{"compound": "PtCo4Ni", "space_group": "P3m1", "method": "LDA", "electronic density of states near the Fermi level (within about 0.2 eV) [states/eV per atom]": 0.945, "spin polarization P close to the Fermi level [%]": -63.15, "maximum atom-resolved spin moment [Bohr magnetons]": 1.720}
{"compound": "tetragonal ordered MnSe₀.₂Te₀.₈", "space_group": "No. 119", "method": "PBEsol", "remark": "not the ground state", "aggregate shear-wave velocity VS [km/s]": 1.427, "elastic Debye temperature θD [K]": 156.0}
{"compound": "hexagonal HLaSe", "space_group": "No. 187", "system": "in the LuSeH lattice", "method": "HSE06", "average nearest-neighbor distance [Å]": 2.413, "average of the 3 shortest interatomic distances from the La site [Å]": 2.170}
{"compound": "LiGeBiSe3", "space_group": "Cm", "method": "PET-MAD-S 1.6 (machine-learned potential)", "V/N [Å3/atom]": 24.2}
{"compound": "monoclinic Ge₂N₄Si", "space_group": "No. 11", "method": "HSE06", "calculated band gap Eg [eV]": 4.52}
{"compound": "tetragonal Bi₂CsMg₂Rb", "space_group": "No. 99", "method": "r2SCAN", "directionally averaged hole effective mass (harmonic mean) [m_0]": 0.433, "G_Hill [GPa]": 11.03, "Hill-averaged Young's modulus [GPa]": 27.46, "elastic stiffness c11 [GPa]": 45.40, "elastic stiffness c12 [GPa]": 6.36}
{"compound": "Ba2NiO2F2", "space_group": "I4/mmm", "method": "SevenNet-l3i5 (machine-learned potential)", "G_Hill [GPa]": 35.54, "Hill-averaged Young's modulus [GPa]": 92.03, "elastic stiffness c11 [GPa]": 119.5, "elastic stiffness c12 [GPa]": 64.71, "elastic stiffness c13 [GPa]": 44.03, "elastic stiffness c33 [GPa]": 128.7}
{"compound": "tetragonal Te₄V₅", "space_group": "No. 87", "system": "at a pressure of 3 GPa", "method": "PBEsol", "electronic density of states near the Fermi level (within about 0.2 eV) [states/eV per atom]": 0.667, "spin polarization P close to the Fermi level [%]": 1.10, "maximum atom-resolved spin moment [Bohr magnetons]": 0.065}
{"compound": "La2PbSnO6", "space_group": "R3", "method": "SevenNet-0 (machine-learned potential)", "lowest optical phonon frequency at Γ (imaginary shown as negative) [cm-1]": 68.89}
{"compound": "orthorhombic GaLaZn", "space_group": "No. 44", "method": "r2SCAN", "calculated band gap Eg [eV]": 0.00}
{"compound": "C12H8N2Se4", "space_group": "P-1", "method": "rVV10", "V/N [Å3/atom]": 12.3}
{"compound": "cubic BaBiNaZn", "space_group": "No. 216", "method": "TASK", "electron band mass [m_0]": 0.21}
{"compound": "cubic CPbY₃", "space_group": "No. 221", "system": "(110) in-plane biaxial strain of +1.6%", "method": "r2SCAN", "ρ [g cm⁻³]": 6.662, "average nearest-neighbor distance [Å]": 2.666, "minimum first-shell coordination distance d_min of Y [Å]": 2.464, "maximum first-shell bond length around yttrium [Å]": 2.493, "out-of-plane strain ε⊥ for the (110) orientation [%]": -0.761}
{"compound": "C9H5N", "space_group": "P-1", "method": "AK13", "remark": "doubtful", "directionally averaged hole effective mass (harmonic mean) [m_0]": 6.095}
{"compound": "trigonal Ca₆Cl₆O₂S", "space_group": "No. 162", "method": "vdW-DF-cx", "directionally averaged hole effective mass (harmonic mean) [m_0]": 1.157}
{"compound": "trigonal CoNi", "space_group": "No. 164", "experimental value": "CoNi (Fm-3m): saturation moment per atom 1.2 μB (extrapolated to 0 K and infinite field, magnetic induction)", "method": "r2SCAN", "net spin moment [Bohr magnetons per atom]": 1.23}
{"compound": "InSe (indium(II) selenide)", "system": "isolated sheet, uniaxial strain εxx = +0.8%, x ∥ shortest lattice vector", "method": "r2SCAN", "strain energy per atom [meV per atom]": 0.350, "σ2D (uniaxial, tensile positive) [N/m]": 0.418}
{"compound": "monoclinic Ge₃Mo₂Si₃Ti", "space_group": "No. 5", "system": "+2.4% strain along [010], no Poisson relaxation", "method": "mBEEF", "electronic density of states near the Fermi level (within about 0.2 eV) [states/eV per atom]": 0.354}
{"compound": "monoclinic HfPt₂SSe₅", "space_group": "No. 8", "method": "HSE06+D3", "unit cell dimension a [Å]": 18.48, "b-axis lattice constant [Å]": 3.682, "unit cell dimension c [Å]": 5.943, "ρ [g cm⁻³]": 8.179, "average nearest-neighbor distance [Å]": 2.491, "cell angle beta (conventional cell) [degrees]": 91.51}
{"compound": "PuCo3", "space_group": "R-3m", "system": "+1.5% biaxial strain in the (0001) plane", "method": "PBEsol", "remark": "doubtful", "out-of-plane strain ε⊥ for the (0001) orientation [%]": -1.220}
{"compound": "orthorhombic Br₈CdCu₄Hg", "space_group": "No. 38", "method": "SCAN+rVV10", "directionally averaged hole effective mass (harmonic mean) [m_0]": 0.857}
{"compound": "tetragonal In₃Ir₄Ti", "space_group": "No. 139", "method": "PBEsol", "V/N [Å3/atom]": 16.0}
{"compound": "Ca3Mg6Sb2NAs3", "space_group": "P31m", "method": "r2SCAN", "remark": "doubtful", "electron band mass [m_0]": 0.21}
{"compound": "rhombohedral CuLaOS", "space_group": "No. 160", "method": "RPA@r²SCAN", "remark": "doubtful: it includes the strain energy of another functional's geometry", "E_form [eV atom⁻¹]": -1.97}
{"compound": "hexagonal InLaNi₂", "space_group": "No. 194", "method": "r2SCAN", "electronic density of states near the Fermi level (within about 0.2 eV) [states/eV per atom]": 0.677, "E − E(Pmma) [meV per atom]": 55.36}
{"compound": "orthorhombic Ag₂HfRb₂Se₄", "space_group": "No. 21", "system": "in the Rb₂Ag₂HfS₄ lattice", "method": "r2SCAN", "average nearest-neighbor distance [Å]": 2.760, "average of the 3 shortest interatomic distances from the Se site [Å]": 2.596}
{"compound": "PbSn2Te3", "space_group": "P-3m1", "method": "GW (G₀W₀@HSE06)", "calculated direct gap Eg,dir [eV]": 0.600}
{"compound": "cubic AgLaNi₄", "space_group": "No. 216", "system": "in the LaPt₄Ag lattice", "method": "HSE06", "calculated band gap Eg [eV]": 0.00}
{"compound": "SrNb2O6", "space_group": "Pbcn", "system": "on the lattice of CaNb2O6", "method": "PBEsol", "electron band mass [m_0]": 2.76}
{"compound": "orthorhombic CuPo₂Rb₂", "space_group": "No. 72", "system": "(001) in-plane biaxial strain of +1%", "method": "HSE06", "calculated band gap Eg [eV]": 0.00}
{"compound": "monoclinic Ni₅Pd", "space_group": "No. 12", "method": "r2SCAN", "net spin moment [Bohr magnetons per atom]": 0.67}
{"compound": "monoclinic CoGe₆Sr₂", "space_group": "No. 12", "method": "PBE", "E_form [eV atom⁻¹]": -0.30}